Within r²SCAN+rVV10, a C atom (bonded to 2 H and 2 C; one of 2 alike) of intact adsorbed Ru(EtCp)2 on bare Ru(0001) (coverage 0.99 per nm²) (remark: at best metastable, as a reacted form is lower) is found to have a shortest C–H bond of 1.09 angstrom, a d_max(C–H) of 1.11 angstrom, a shortest C–C bond length of 1.49 angstrom, a C-C bond length (max) of 1.52 angstrom and a vertical distance above the highest heavy atom of the adsorbate-free surface of 3.4 angstrom.
A C atom (in C3H8N; bonded to 3 H and N; one of 2 alike) of reacted Hf(NEtMe)4 (split into C6H16HfN2 (on O and Si) and 2 × C3H8N (on Si)) on surface of dried amorphous SiO₂, with exposed Si atoms under strain and 1.4 free OH per square nanometre (coverage 0.69 per nm²) was studied in r²SCAN+rVV10 (remark: one small patch, and a learned potential made the glass; the surface is metastable, as it has a lower form; other products may be lower), where its shortest C–H bond equals 1.09 angstrom, its d_max(C–H) equals 1.10 angstrom, its bond distance R(C–N) equals 1.45 angstrom and its vertical distance above the highest heavy atom of the adsorbate-free surface equals -0.7 angstrom.
A C atom (in C5H13O2Si; bonded to 3 H and C) of reacted Si(nPr)(OMe)3 (split into C5H13O2Si (on Mo) and CH3O (on Mo)) on bare (110)-oriented molybdenum surface (coverage 0.65 per nm²) was studied in r²SCAN+rVV10 (remark: other products may be lower), where its shortest C–H bond equals 1.09 angstrom, its d_max(C–H) equals 1.10 angstrom, its internuclear distance of the carbon-carbon bond equals 1.52 angstrom and its vertical distance above the highest heavy atom of the adsorbate-free surface equals 3.9 angstrom.
A C atom (in C4H12NSi; bonded to 3 H and Si; one of 2 alike) of the adsorbed product of the step SiMe2(NMe2)2 → SiMe2(NMe2)* + NMe2* on bare TiN(100) (coverage 0.86 per nm²) was studied in r²SCAN+rVV10 (remark: the product may have lower forms), where its shortest C–H bond equals 1.09 angstrom, its d_max(C–H) equals 1.10 angstrom, its bond distance R(C–Si) equals 1.90 angstrom and its vertical distance above the highest heavy atom of the adsorbate-free surface equals 4.0 angstrom.
Within r²SCAN+rVV10, a C atom (bonded to 3 H and C; C-C 1.48 Å) of intact adsorbed acetylacetone (enol) on bare β-Si3N4(0001) (coverage 0.67 per nm²) (remark: the surface is metastable, as it has a lower form; at best metastable, as a reacted form is lower) is found to have a shortest C–H bond of 1.09 angstrom, a d_max(C–H) of 1.10 angstrom and a vertical distance above the highest heavy atom of the adsorbate-free surface of 2.8 angstrom.
Within r²SCAN+rVV10, a C atom (bonded to 3 H and In, and to Al of the surface) of intact adsorbed InMe3 on F-terminated amorphous Al₂O₃ (7.2 F nm⁻²) (coverage 0.90 per nm²) (remark: one small patch, and a learned potential made the glass; the surface is metastable, as it has a lower form; at best metastable, as a reacted form is lower; a bond of the surface opens) is found to have a shortest C–H bond of 1.09 angstrom, a d_max(C–H) of 1.10 angstrom, a bond distance R(C–In) of 2.52 angstrom, an adsorbate–surface C–Al bond length of 2.03 angstrom and a vertical distance above the highest heavy atom of the adsorbate-free surface of 0.6 angstrom.